When barium digermanide (BaGe₂) (No. 139) is calculated with r2SCAN meta-GGA, the bulk modulus is 50 GPa.